formula  symmetry  system  functional  substitution energy [eV]
Ta$_2$NbN$_3$  #38  point defect Cl$_{N}$ (next to 2 Nb and 4 Ta), 1 in every 15 substituted  MACE-MPA-0 (machine-learned potential)  4.2
Ti5Al2C3  R-3m  Mg substituting for Ti (site 1 of 3), 1 in 20  DFT-LDA  3.8